DFT results

| Formula | Symmetry | Case | Theory | Remark | E_rel (reference: C2/m ordering, 100% unlike pairs) [meV per atom] |
|---|---|---|---|---|---|
| AgCuRb4P2 | Cm | - | HSE06 | - | 1.291 |
| In4Cu4Pb3Mg3 | C2/m | C2/m ordering, 75% unlike pairs | LDA | doubtful: it includes the strain energy of another functional's geometry | 10.24 |